Computed values

Q: What does HSE06 ΔSCF on r²SCAN+rVV10 geometries give for a surface Al atom (bonded to 4 O; 2.4 Å below the adsorbate-free surface's top heavy atom) beside reacted TiCl4 (split into Cl3Ti (on Al and O) and Cl (on Al)) on clean amorphous Al<sub>2</sub>O<sub>3</sub> surface (at a coverage of 0.90/nm²) (remark: its lab check passed, but had no case like this; one small patch, and a learned potential made the glass; its calibration, in a metal, may not carry over; other products may be lower)?
A: The core-level Al 2p3/2 binding energy (from the vacuum level of the adsorbate-free surface, calibrated to one measured line) is 80.39 eV.

Task: estimate the RPBE ΔSCF on r²SCAN+rVV10 geometries result for a surface Al atom (bonded to 6 Ru and 4 Al, and to Al of the adsorbate; 0.1 Å below the adsorbate-free surface's top heavy atom) beside intact adsorbed AlCl3 on bare (110) face of RuAl (at a coverage of 1.00/nm²) (remark: its lab check passed, but had no case like this; its calibration, in a metal, may not carry over; at best metastable, as a reacted form is lower).
Answer: core-level Al 2p3/2 binding energy (from the Fermi level, calibrated to one measured line) 71.93 eV